Crystal; Space group; Case; Functional; Remark; Result
HfZrO4; Pc; C on O's site next to Y on Zr's site, polar orthorhombic phase, Hf and Zr in alternate (001) planes, charge +2, spin 1/2, on the O site with 2 Hf and 2 Zr at a mean 2.19 Å, about C1 symmetry, nucleus: O with 1 Zr at 2.09 Å, 2 Hf at 2.11 to 2.29 Å and 1 Y at 2.35 Å, 2.77 Å from the atom with the most spin; DD-PBE0 on HSE06 geometries; -; "¹⁷O A_iso -13.4 MHz; A_dip(¹⁷O) (A∥ = A_iso + 2A_dip) -4.97 MHz; nuclear quadrupole coupling constant of ¹⁷O -1.34 MHz; Voronoi spin population of the atom 0.034 electrons"
sapphire (Al2O3); -; nickel replacing aluminum, spin-polarized, total moment 2 μB at charge state -1 and 1 μB at charge state -2; r2SCAN + one-dimensional multiphonon theory with HSE06 coupling; "from an extrapolated curve; other routes probably dominate; depends on where the coupling is taken; such values missed their lab check badly, and real capture can be far faster"; σ_n (direct multiphonon, 300 K, q = -1) 5.1e-20 cm²
InGaZnO4; P2/m; Al on Zn's site next to a vacancy of In, with its cations ordered, on the In site with 6 O neighbours at a mean 2.19 Å, net spin 1 μB at charge -1 and 0 μB at charge -2; HISS; -; "configuration-coordinate difference ΔQ between the q = -1 and q = -2 equilibrium geometries 3.15 amu^½ Å; maximum atomic displacement between charge states -1 and -2 0.21 angstrom"
an extra Sn atom in amorphous Zr41Si11N48; -; relaxed from the largest voids, mean over sites; PBEsol on r2SCAN geometries; "not checked against measurements; a learned potential made the glass"; dissolution energy relative to bulk Sn 0.97 eV
amorphous In-Ga-Zn oxide (In:Ga:Zn = 10:1:1); -; "O atom (of a hydroxyl; neighbours In at 2.14 Å (which has 5 O), In at 2.20 Å (6 O); H at 0.977 Å; 0.98 Å from the defect) at interstitial H (charge +1; as a hydroxyl; nearest metals In at 2.6 Å, Ga at 2.7 Å, In at 2.7 Å, In at 3.3 Å and In at 3.4 Å)"; LAK on r2SCAN geometries; "such values missed their lab check; a learned potential made the glass; includes a lasting rearrangement of the glass"; "¹⁷O quadrupolar coupling constant C_Q 6.97 MHz; asymmetry parameter of the nuclear quadrupole interaction 0.71"
α-cristobalite SiO2(101) slab with a surface concentration of 4.9 F atoms per nm²; -; ligand transfer F* + B(CH3)3 → CH3* + BF(CH3)2, which hands CH3 to a top Si atom (originally bonded to 3 O and 1 F), 1.63 nm² supercell; r2SCAN+rVV10; not checked against measurements; "ΔE_ads before reaction (negative if bound) -0.32 eV; reaction energy at infinite separation of both reactants and products -0.22 eV; E(adsorbed products) − E(separated reactants) -0.58 eV; desorption energy of the product molecule 0.36 eV"
amorphous indium gallium zinc oxide with an atomic ratio of In:Ga:Zn = 3:2:1; -; "Ga atom (bonded to 4 O; 3.26 Å from the defect) at an O vacancy (charge +2; the missing O was bonded to 4 In; nearest metals In at 2.3 Å, In at 2.4 Å, In at 2.6 Å, In at 2.7 Å and Ga at 3.3 Å)"; HSE06 on r2SCAN geometries; "such values missed their lab check; a learned potential made the glass; the structure isn't a minimum in HSE06; the sign means little, as η is near 1"; ⁷¹Ga QCC (C_Q) 29.3 MHz
diffusion of the interstitial C along the coincidence interface of tetragonal MoSi2(110) with bcc Ta(110); -; CSL-type match of 3:7 surface cells, in-plane rotation 24.7°, Ta strain 1.4% and -3.1%; PBEsol; "the same calculation in r2SCAN missed its lab check; an idealized interface; the defect probably lies lower away from the interface"; "diffusion barrier along [-111] 1.43 eV; migration activation energy in-plane, at right angles to [-111] 1.43 eV; lowest-direction migration energy relative to bulk 1.03 eV; migration barrier in the easiest direction minus the bulk's, plus the segregation energy -3.66 eV"
bare β-Ga2O3(010); -; ordered monolayer of the thiol C18H38S (R-SH → RS* + H*, R = octadecyl, H* on a surface anion), 4.37 molecules per nm², 3 per cell; optB88-vdW on rev-vdW-DF2 geometries; "not checked against measurements; the uncoated surface has a lower, rebuilt form"; reaction energy per molecule relative to the uncoated surface and gas-phase molecules (negative = favorable) -4.01 eV
Nb_1 on Pt(111); -; -; PBEsol; the same calculation in r2SCAN+rVV10 missed its lab check on barriers; E_d (hopping, easiest direction) 0.264 eV
Ge-Ge bond oxidation by aqueous H2SO5 in wet etching of germanium (modeled as a GeH(GeH3)(OH)-GeH3 cluster); -; 3 additional explicit water molecules, 1 M preassociated etchant, stepwise oxidation; ωB97M-V/C-PCM//B3LYP-D4; "this method missed its lab check; B3LYP-D4 and ωB97M-V disagree, so the saddle may be misplaced; probably too high, as this functional overestimates saddles with a long O-O bond; ωB97M-V's barriers for Ge and SiGe are far above those from measured etch rates"; "ΔG‡ at 25 °C (maximum rise in G from the reactants or any prior minimum) 116.2 kJ mol⁻¹; log10 of the Eyring rate constant per bond (s⁻¹) at 25 °C and 1 M preassociated etchant -7.6"
the reaction HCOOH* → CHOH* + O* on Ru(0001) precovered with 4.9 C2H5 per nm²; -; 1.02 nm² cell; harmonic transition-state theory on RPBE//rev-vdW-DF2; "the layer has a lower arrangement that the search missed; the barrier may be too high, as the path starts above the reactants' lowest state; the search may have missed a lower arrangement of the layer"; log10 of the reactive sticking coefficient at 300 °C, neglecting site blocking by the layer -20.2